In3GaTeSe3 [Cm], S_Te center (next to 3 In), 1 out of 6 by r2SCAN+D3(BJ) -> lattice parameter a 6.949 Å, b lattice parameter 4.012 Å, cell parameter along the c axis 33.88 Å, ⟨dNN⟩ (dopant site, 3-fold coordination) 2.511 Å, volumetric strain based on volume per atom -1.110 %
InGa4AsSb4 [Cm] by DFT-r2SCAN -> lattice parameter a 7.506 Å, b lattice parameter 21.59 Å, cell parameter along the c axis 4.345 Å
K3SeO4F [I4/mcm], H_F center, 1 out of 4 by DFT-r2SCAN -> lattice parameter a 7.316 Å, cell parameter along the c axis 11.44 Å, ⟨dNN⟩ (dopant site, 6-fold coordination) 2.795 Å, volumetric strain based on volume per atom 1.030 %
Ba3InSe4Cl [I4/mcm], Cd_In center, 1 out of 4 by DFT-r2SCAN -> lattice parameter a 8.594 Å, cell parameter along the c axis 15.24 Å, ⟨dNN⟩ (dopant site, 4-fold coordination) 2.594 Å, volumetric strain based on volume per atom -0.066 %
Rb2KAu3Bi2 [R-3m], Te_Bi center, 1 out of 8 by DFT-r2SCAN -> lattice parameter a 6.550 Å, cell parameter along the c axis 22.36 Å, ⟨dNN⟩ (dopant site, 3-fold coordination) 3.069 Å, volumetric strain based on volume per atom 1.700 %
La4O [Pm-3m] by DFT-r2SCAN -> lattice parameter a 5.202 Å
CoNi [C2/m] by DFT-PBEsol -> lattice parameter a 9.009 Å, b lattice parameter 2.442 Å, cell parameter along the c axis 4.271 Å, ρ 9.419 g cm⁻³, avg. NN distance rNN 2.434 Å, cell angle beta (conventional cell) 118.0 degrees
Zr3S2Se4 [P3m1] by r2SCAN+D3(BJ) -> lattice parameter a 3.752 Å, cell parameter along the c axis 18.18 Å